Calculated properties

PET-MAD-S 1.6 (machine-learned potential) gives a Zn_Ga center in Sn3GaLa4 (Pmm2, orthorhombic) (on 1 of 4 sublattice sites) a substitution energy of 0.62 eV.

LDA predicts that a Ga_Al center in AlZn2NO2 (Cmc2_1, orthorhombic) (on 1 of 6 sublattice sites) (remark: doubtful: it includes the strain energy of another functional's geometry) has a substitution energy of 2.32 eV.

HSE06 gives an O_F center (site 3 of 4) in VNaF4 (P2_1/c, monoclinic) (on 1 of 32 sublattice sites) (remark: doubtful: it includes the strain energy of another functional's geometry) a substitution energy of 1.80 eV.

r2SCAN+SOC predicts that a Cu_Au center in AuPdZr2 (P4/mmm, tetragonal) (on 1 of 8 sublattice sites) has a substitution energy of 1.05 eV.

HSE06 predicts that a vanadium-for-Mo substitution in sodium hexachloromolybdate(III) (P-31c, trigonal) (on 1 of 4 sublattice sites) (remark: doubtful: it includes the strain energy of another functional's geometry) has a substitution energy of -2.14 eV.

r2SCAN+rVV10 predicts that Li substituting for C in rhombohedral graphite (C) (R-3m) (1 in 64) (remark: doubtful: the cell's symmetry or starting geometry may have kept it from a lower structure) has a substitution energy of 6.66 eV.

r²SCAN predicts that Mg substituting for Ta in Ta2O5 (Cmmm) (1 in 8) (remark: doubtful) has a substitution energy of 8.01 eV.

r²SCAN predicts that Ga substituting for In (11-fold site) in Au7In6Sn2 (R3) (1 in 12) has a substitution energy of -0.04 eV.

r²SCAN predicts that a La_Sr center in AuFeSr2O6 (R-3, rhombohedral) (on 1 of 6 sublattice sites) (remark: not the ground state; doubtful) has a substitution energy of -2.85 eV.

r2SCAN+SOC predicts that a W_Ti center (next to 8 Ti and 4 Zn) in ZnAuTi4 (P4/mmm, tetragonal) (on 1 of 16 sublattice sites) has a substitution energy of 1.12 eV.

r²SCAN gives a Ge_In center (site 1 of 2) in In3Pt12Ta (P4/mmm, tetragonal) (on 1 of 6 sublattice sites) a substitution energy of 0.82 eV.

vdW-DF3-opt2 predicts that Zn substituting for Si in Y2PtSi3 (P6/mmm) (1 in 12) (remark: doubtful: it includes the strain energy of another functional's geometry) has a substitution energy of 0.68 eV.

GGA-PBEsol gives O substituting for N in W3Ni2N (P4132) (1 in 4) a substitution energy of -0.18 eV.

r²SCAN predicts that a Sn_Sb center (site 3 of 3) in Al4In2As3Sb3 (P3m1, trigonal) (on 1 of 12 sublattice sites) has a substitution energy of 0.73 eV.

GGA-PBEsol predicts that a Zr_W center (site 1 of 2) in CoRu5W2 (Amm2, orthorhombic) (on 1 of 8 sublattice sites) has a substitution energy of 0.06 eV.

GGA-PBEsol gives a Hf_V center in VNbO5 (Pnma, orthorhombic) (on 1 of 4 sublattice sites) a substitution energy of 0.48 eV.